First-principles data

When an In atom (bonded to 6 O; 2.83 Å from the defect) at an O vacancy holding two H (charge +2; as one H on metal and a hydroxyl; the missing O was bonded to 1 In and 2 Ga; nearest metals Ga at 1.8 Å, Ga at 2.0 Å, In at 2.6 Å, In at 3.3 Å and In at 3.3 Å) in In-Ga-O in the amorphous phase (In:Ga at. ratio 2:1) is calculated with LAK on r2SCAN geometries (remark: such values missed their lab check, which had only other elements; a learned potential made the glass; includes a lasting rearrangement of the glass), the ¹¹⁵In NQCC (C_Q) is -185 MHz. We ran HSE06 on r2SCAN geometries on an In atom (bonded to 5 O; to 6 O without the defect; 2.56 Å from the defect) at an O vacancy (charge +2; the missing O was bonded to 4 In; nearest metals In at 2.4 Å, In at 2.4 Å, In at 2.6 Å, In at 2.7 Å and In at 3.6 Å) in amorphous In-Zn oxide (In:Zn = 5:1) (remark: such values missed their lab check, which had only other elements; a learned potential made the glass; the sign means little, as η is near 1) and found that its ¹¹⁵In NQCC (C_Q) is -219 MHz. When an In atom (bonded to 6 O; 3.08 Å from the defect) at an O vacancy (charge +2; the missing O was bonded to 1 Ga and 3 Zn; nearest metals Zn at 2.4 Å, Zn at 2.5 Å, Zn at 2.6 Å, Ga at 2.7 Å and In at 3.1 Å) in amorphous indium gallium zinc oxide with an atomic ratio of In:Ga:Zn = 3:2:1 is calculated with LAK on r2SCAN geometries (remark: such values missed their lab check, which had only other elements; a learned potential made the glass), the ¹¹⁵In NQCC (C_Q) is 289 MHz. When an In atom (with a share of the trapped electrons; neighbours O at 2.09, 2.14, 2.21 and 2.22 Å; nearest metal In at 3.16 Å; 4.34 Å from the defect) at interstitial H (charge -1; as a hydroxyl; nearest metals In at 2.5 Å, In at 2.7 Å, In at 2.8 Å, In at 2.9 Å and In at 2.9 Å) in am-In$_{2}$O$_{3}$ is calculated with LAK on r2SCAN geometries (remark: such values missed their lab check, which had only other elements; a learned potential made the glass; it may ionize in a larger cell; metals trap two of the electrons, and in HSE06 such forms are almost never as stable as charge +1; includes a lasting rearrangement of the glass), the ¹¹⁵In NQCC (C_Q) is 226 MHz and the electric-field-gradient (EFG) asymmetry η is 0.28. We ran HSE06 on r2SCAN geometries on an In atom (neighbours O at 2.08, 2.14, 2.20, 2.28 and 2.30 Å; H at 1.91 Å; nearest metal Zn at 2.99 Å; 1.91 Å from the defect) at interstitial H (charge -1; as H on metal; nearest metals In at 1.9 Å, In at 2.0 Å, Zn at 2.9 Å, In at 3.1 Å and In at 3.1 Å) in In-Zn-O in the amorphous phase (In:Zn at. ratio 2:1) (remark: such values missed their lab check, which had only other elements; a learned potential made the glass; usually not the lowest form at this charge) and found that its ¹¹⁵In NQCC (C_Q) is 230 MHz and its electric-field-gradient (EFG) asymmetry η is 0.62. When an In atom (bonded to 6 O at 2.11 to 2.28 Å) in amorphous In-Ga-Zn oxide (In:Ga:Zn = 10:1:1) (defect-free, quenched sample 6) is calculated with LAK on r2SCAN geometries (remark: such values missed their lab check, which had only other elements; a learned potential made the glass), the ¹¹⁵In NQCC (C_Q) is 167 MHz. When an In atom (bonded to 6 O; 3.90 Å from the defect) at an O vacancy (charge +2; the missing O was bonded to 2 Ga; nearest metals Ga at 1.9 Å, Ga at 2.7 Å, Ga at 2.8 Å, In at 2.8 Å and Ga at 3.1 Å) in In-Ga-O in the amorphous phase (In:Ga at. ratio 1:2) is calculated with LAK on r2SCAN geometries (remark: such values missed their lab check, which had only other elements; a learned potential made the glass), the ¹¹⁵In NQCC (C_Q) is 155 MHz. When an In atom (bonded to 6 O; 2.90 Å from the defect) at an O vacancy with one H 3.5 Å away (charge -1; as H on metal; the missing O was bonded to 2 In and 1 Ga; the metals nearest to the vacant site are In at 1.7 Å, In at 1.8 Å, In at 2.1 Å, In at 3.0 Å and In at 3.6 Å) in amorphous indium gallium zinc oxide with an atomic ratio of In:Ga:Zn = 4:1:1 is calculated with LAK on r2SCAN geometries (remark: such values missed their lab check, which had only other elements; a learned potential made the glass; it may ionize in a larger cell; metals trap two of the electrons, and in HSE06 such forms are almost never as stable as charge +1; the sign means little, as η is near 1), the ¹¹⁵In NQCC (C_Q) is 136 MHz. When an In atom (with a share of the trapped electrons; neighbours O at 2.13, 2.19, 2.21 and 2.24 Å; nearest metal In at 2.80 Å; 3.03 Å from the defect) at interstitial H (charge -1; as a hydroxyl; nearest metals Zn at 2.3 Å, In at 2.4 Å, In at 2.5 Å, In at 3.0 Å and In at 3.2 Å) in amorphous In-Ga-Zn oxide (In:Ga:Zn = 3:1:1) is calculated with r²SCAN (remark: such values missed their lab check, which had only other elements; a learned potential made the glass; it may ionize in a larger cell; metals trap two of the electrons, and in HSE06 such forms are almost never as stable as charge +1), the ¹¹⁵In NQCC (C_Q) is 278 MHz and the electric-field-gradient (EFG) asymmetry η is 0.26. When an In atom (bonded to 5 O; 2.99 Å from the defect) at an O vacancy (charge +2; the missing O was bonded to 2 In and 2 Zn; nearest metals In at 1.8 Å, Zn at 2.0 Å, Zn at 2.3 Å, In at 3.0 Å and Ga at 3.3 Å) in amorphous indium gallium zinc oxide with an atomic ratio of In:Ga:Zn = 2:3:1 is calculated with LAK on r2SCAN geometries (remark: such values missed their lab check, which had only other elements; a learned potential made the glass), the ¹¹⁵In NQCC (C_Q) is -314 MHz. We ran r2SCAN with semicore states on an In atom (bonded to 5 O at 2.05 to 2.38 Å) in In-Ga-O in the amorphous phase (In:Ga at. ratio 1:1) (defect-free, quenched sample 6) (remark: such values missed their lab check, which had only other elements; a learned potential made the glass) and found that its ¹¹⁵In NQCC (C_Q) is -94 MHz. We ran LAK on r2SCAN geometries on an In atom (bonded to 6 O; 3.59 Å from the defect) at an O vacancy (charge +2; the missing O was bonded to 3 In; nearest metals In at 2.5 Å, In at 2.6 Å, In at 2.9 Å, Ga at 3.1 Å and In at 3.2 Å) in In-Ga-O in the amorphous phase (In:Ga at. ratio 3:1) (remark: such values missed their lab check, which had only other elements; a learned potential made the glass; includes a lasting rearrangement of the glass) and found that its ¹¹⁵In NQCC (C_Q) is -138 MHz. When an In atom (bonded to 6 O at 2.08 to 2.57 Å) in In-Ga-O in the amorphous phase (In:Ga at. ratio 1:5) (defect-free, quenched sample 3) is calculated with r2SCAN with semicore states (remark: such values missed their lab check, which had only other elements; a learned potential made the glass), the ¹¹⁵In NQCC (C_Q) is -189 MHz.